trigonal FeAs2O6 (No. 162), neutral O-site vacancy / r2SCAN+U / change in net magnetic moment per vacancy: 0.00 μ_B
HgCr2O4 (Fd-3m), neutral Cr vacancy / r2SCAN / change in net magnetic moment per vacancy: -6 μ_B
tetragonal NdPtSi (neodymium platinum silicide) (No. 109), neutral Pt-site vacancy / r2SCAN (remark: 4f moments left out) / change in net magnetic moment per vacancy: 0.00 μ_B
cubic LiCa4B3N6 (No. 229), neutral B-site vacancy / r2SCAN / change in net magnetic moment per vacancy: 1 μ_B
orthorhombic LiNbN2 (lithium niobium nitride) (No. 62), neutral N-site vacancy / r2SCAN / change in net magnetic moment per vacancy: 0.00 μ_B
rhombohedral Sr6CdZr(BO3)6 (No. 148), neutral O-site vacancy / r2SCAN / change in net magnetic moment per vacancy: 0.00 μ_B
triclinic Li6Cu8ZnMo12O48 (No. 1), neutral O-site vacancy / r2SCAN / change in net magnetic moment per vacancy: 0.94 μ_B
rhombohedral MnSiF6 (manganese fluorosilicate) (No. 148), neutral Si-site vacancy / r2SCAN / change in net magnetic moment per vacancy: 0.01 μ_B
SmPd3S4 (Pm-3n), neutral S vacancy / r2SCAN (remark: 4f moments left out) / change in net magnetic moment per vacancy: 0.00 μ_B
pyrite-type zinc diselenide, neutral Se-site vacancy / HSE06 / change in net magnetic moment per vacancy: 0.00 μ_B
Ba3ThRu2O9 (C2/c), neutral O vacancy / r2SCAN / change in net magnetic moment per vacancy: 0.00 μ_B
cubic K3Ta4O12 (potassium tantalum oxide) (No. 229), neutral O-site vacancy / r2SCAN / change in net magnetic moment per vacancy: -2.66 μ_B
rhombohedral Sc3IrO6 (scandium iridium oxide) (No. 148), neutral O-site vacancy / r2SCAN / change in net magnetic moment per vacancy: 0.00 μ_B
Mg2TeSe (R3m), neutral Mg vacancy / r2SCAN+rVV10 / change in net magnetic moment per vacancy: 2 μ_B
rhombohedral In2SnTe (indium tin telluride) (No. 160), neutral Te-site vacancy / r2SCAN+rVV10 / change in net magnetic moment per vacancy: 0.00 μ_B
rhombohedral Ca3SnTe4 (calcium tin telluride) (No. 166), neutral Sn-site vacancy / r2SCAN / change in net magnetic moment per vacancy: 0.00 μ_B